Calculated properties

Ti at the Σ5 (310)[001] symmetric tilt grain boundary in bcc Mo, 1.27 solute atoms per nm² by r2SCAN (remark: this method missed its lab check; the solute's site lies off the boundary plane) => energy change on moving the solute from its most stable bulk Mo site to the most stable segregation site (negative if bound) 0.11 eV